CuMoO4 (Cmcm) by DFT-HSE06 (remark: doubtful) => directionally averaged hole effective mass (harmonic mean) 3.579 m_0
Ca2AgGa3Al4 (No. 21), Si_Ga center (4-fold site), 1 in every 9 substituted by DFT (LDA) (remark: doubtful: it includes the strain energy of another functional's geometry) => substitution energy E_sub 0.32 eV
V4WIr5(1 1 0) surface (No. 123), film 7.7 angstroms in thickness by PET-MAD-S 1.6 (machine-learned potential) => specific surface energy 3.26 J/m²
Y6Ge2SbSe3 (No. 2), S_Se center (site 2 of 2), 1 in every 12 substituted by r2SCAN+SOC => DOS within ~0.4 eV of EF 0.212 states/eV per atom
PtAu3, (11-20) film, ~7 Å thick ({110} of the parent cubic lattice) by vdW-DF3-opt1 => work function φ 5.29 eV
Zn6S3Se2Te (No. 156), neutral V_Zn center (site 6 of 6), supercell size: 36 atoms, reference: pure elements by DFT-HSE06 (remark: doubtful: it includes the strain energy of another functional's geometry) => defect formation energy 4.49 eV
IrRh (Pmmn), (100) surface, 12.1 Å film by SevenNet-l3i5 (machine-learned potential) => specific surface energy 2.24 J/m²
LiLaPtSn (No. 216) by DFT-PBEsol => calculated maximum gap around the Fermi energy 0.715 eV, calculated energy separation between the highest filled and lowest empty states 0.715 eV
SrGeN2 (No. 14), neutral Ge_i center, calculated in a cell of 32 atoms by DFT (LDA) => calculated maximum gap around the Fermi energy 1.751 eV, calculated energy separation between the highest filled and lowest empty states 1.751 eV
Heusler MnFe2Si, Mo_Mn center, 1 in every 8 substituted by DFT-PBEsol => lattice parameter along the a axis 5.546 Å, doped-site bond distance d_avg, averaged over the 8 nearest neighbours 2.421 Å, per-atom volume change ΔV/V0 1.411 %
Ir4Al3Sn3 (No. 10) by PET-OMat-S (machine-learned potential) => bulk modulus K 150 GPa
V2Pd (P4/nmm), (100) surface, 7.4 Å film by DFT-r2SCAN (remark: doubtful) => calculated bandgap energy 0.00 eV
Ag2In2SSe3 (No. 5), Cl_S center, 1 in every 4 substituted by DFT-HSE06 => calculated maximum gap around the Fermi energy 0.974 eV, calculated energy separation between the highest filled and lowest empty states 0.000 eV
Hf2Ta2V3C7 (No. 160), Ti_V center (site 3 of 3), x_Ti = 11.1% by DFT-r2SCAN => DOS within ~0.4 eV of EF 0.353 states/eV per atom
Ba3Pd2Ga2 (No. 71) by DFT-PBEsol => formation energy from the elements -0.52 eV/atom
hexagonal YH3O3(0001) surface (No. 176), film 8.7 angstroms in thickness by DFT-PBEsol => calculated direct gap Eg,dir 4.102 eV
Mg2NbN3 (No. 15) by SevenNet-0 (machine-learned potential) => bulk modulus K 136 GPa
Fr3As (No. 194), neutral H_i center, supercell size: 24 atoms, reference: pure elements by r2SCAN+D4 => defect formation energy 0.11 eV
MnGaB (Cmmm) by DFT-PBEsol => mean atomic volume 10.7 Å3/atom
Ca8PdAu5 (I-4) by DFT-r2SCAN => DOS within ~0.4 eV of EF 0.502 states/eV per atom
CaLaPdAu, (110) film, ≈10 Å thick, Au → Ni substitution at the outermost Au sites by DFT-r2SCAN => work function φ 2.63 eV
Ag7Cu(1 1 0) surface (No. 123), film 4.0 angstroms in thickness by DFT-HSE06 => work function φ 4.36 eV
LaY3Te4 (No. 65), neutral N_i center, calculated in a cell of 48 atoms by r2SCAN+rVV10 => DOS within ~0.4 eV of EF 0.557 states/eV per atom
Mg2Cd2Se3Te(11-20) surface (No. 160), film 10.8 angstroms in thickness by r2SCAN+D3(BJ)-ATM (remark: doubtful: it includes the strain energy of another functional's geometry) => specific surface energy 0.47 J/m²